Crystal, Space group, Functional, Remark, Energy of mixing from Sn2GeSi and Sn2GePb in the R-3m structure [meV/atom]
monoclinic Sn8Ge4Pb3Si, "Pm, #6", LDA, doubtful: it includes the strain energy of another functional's geometry, 2.823